Simulation summary

Ge3Si7 in R3m, (010) biaxial strain, ε_∥ = +1.6%, ε_⊥ = 0 by GFN1-xTB (tight binding) -> calculated band-gap energy 0.38 eV [experimental value: Si0.70Ge0.30 (alloy, amorphous): optical gap 1.5 eV (film, hydrogenated (a-Si1-xGex:H))]
BaSnZr2O6 in Pmm2, -1.2% biaxial strain in the (010) plane by HSE06@PBE -> calculated band-gap energy 4.13 eV
MnVAs2 in P-3m1 by LDA -> calculated band-gap energy 0.00 eV
rock-salt BaTe in Fm-3m by PBE0 -> calculated band-gap energy 3.05 eV
Fe3Co2Pd in P4/mmm by optB88-vdW -> calculated band-gap energy 0.00 eV
Ga3AlP4 in Amm2, -2% biaxial strain in the (001) plane by PBE0@PBE -> calculated band-gap energy 2.77 eV
GeBi2Te4, two-dimensional crystal, uniaxial ΔL/L_0 = -1.6% along the in-plane direction orthogonal to a shortest lattice vector by HSE06@PBE -> calculated band-gap energy 1.39 eV
LiGaMo2O8 in P-1, (010) biaxial strain, ε_∥ = -3.6%, ε_⊥ = 0 by HSE06 -> calculated band-gap energy 4.62 eV
8H-SiC in P63mc, (10-10) in-plane biaxial strain of +1.5% by HSE06@PBE -> calculated band-gap energy 2.50 eV [experimental value: unstrained SiC (8H, P63mc): band gap 2.86 eV (indirect, exciton gap)]
Ni2GaBi in Pmn21, (001) in-plane biaxial strain of +1.6% by revPBE -> calculated band-gap energy 0.00 eV
Mg5ZnO6 in P2/m, [001], [100] shear strain component = +1.5% by rev-vdW-DF2 -> calculated band-gap energy 3.42 eV
SiGe in P3m1, [1-100], [0001] shear strain component = +1.5% by HSE06@PBE (remark: doubtful: the k-points may have missed a band edge, or a crossing of bands) -> calculated band-gap energy 0.85 eV [experimental value: Si0.5Ge0.5 (alloy, amorphous): optical gap 1.43 eV (film, hydrogenated a-Si,Ge:H, about 50 at.% Ge, magnetron sputtered, Tauc plot)]